With RPBE//r²SCAN+rVV10, we obtain for the reaction 1/2 F2(g) → F(surface) on F-adsorbed Al(111) (θ = 1.2 F/nm², initially adsorbate-free surface) (surface unit cell of 0.83 nm²) (remark: r2SCAN+rVV10 missed its lab check) an integral reaction energy at this coverage, averaged from zero coverage of -3.84 eV.
Calculations on amorphous InGaZnO4 with one O atom replaced by N (fourfold O site in the pristine host, with Ga at 1.83 Å and In at 2.11, 2.18 and 2.27 Å) with HISS (remark: a learned potential made the glass; not checked against measurements, and a related check on crystals missed; a single hole may be bound too weakly; one site in one model) yield a donor level (+1/0) below E_c of 1.19 eV, an acceptor level (0/-1) below E_c of 1.59 eV, a donor level (+1/0) above E_v of 2.20 eV and an acceptor level (0/-1) above E_v of 1.80 eV.
With PBE0-D3(BJ)//ωB97X-D3(BJ), we obtain for the gas-phase dissociative electron attachment e⁻ + Si(CH2SiMe3)F3 → Si(CH2SiMe3)F2 + F⁻ (remark: not checked against measurements) a thermodynamic energy threshold E_thr at 0 K of 3.54 eV.
Calculations on a lone Al adatom at a step of Cu(100) whose edge runs along a close-packed row with transition-state theory on r²SCAN+rVV10 (remark: this method missed its lab check on barriers) yield a downhill hop rate across the step edge, per path, 25 °C of 1.0 s⁻¹, a downhill hop rate across the step edge, per path, 100 °C of 390 s⁻¹, a downhill hop rate across the step edge, per path, 250 °C of 340000 s⁻¹ and a downhill hop rate across the step edge, per path, 400 °C of 1.4e+07 s⁻¹.